- the aqueous cleavage of the Si-Si bond of SiH2(SiH3)-SiH3 (a cluster model of silicon) by HF, 4 further explicit waters, etchant at 1 mol/L, direct path with no adduct: PBE0-D3(BJ)/SMD//B3LYP-D4 (remark: this method missed its lab check; the change with temperature is unreliable) log10 of the Eyring rate per bond in s⁻¹ (80 °C, 1 mol/L of etchant) -5.1
- amorphous GaZnO_x (Ga/Zn = 1/2), O atom (bonded to 4 Zn at 1.92 to 2.07 Å), defect-free quenched configuration #6: LAK on r²SCAN geometries (remark: such values missed their lab check; a learned potential made the glass; the sign means little, as η is near 1) quadrupole coupling C_Q of ¹⁷O -1.46 MHz
- AlH(CH3)2* → AlH(CH3)* + CH3* step on a mixed Al/Sc-terminated Al3Sc(111) slab carrying 4.3 co-adsorbed N(CH3)2 per nm², slab area 1.16 × 10⁻¹⁴ cm² per cell: r²SCAN+rVV10//rev-vdW-DF2 (remark: this method puts whole depositions too far uphill; the layer rearranges into a higher form than its reference, and a lower one may exist) reaction energy (each species adsorbed separately) 0.02 eV
- the reaction CH3CH2OH* → CH3CH2O* + H* on Ru(0001) precovered with 1.3 dmbd per nm², 1.59 nm² cell, dmbd: 2,3-dimethylbutadiene: harmonic transition-state theory on optB88-vdW//rev-vdW-DF2 (remark: the same calculation in rev-vdW-DF2 missed its lab check on clean surfaces' barriers; any barrier to entering the layer is left out) log10 of the reaction probability per collision from the gas (300 °C, if the layer doesn't block it) -1.5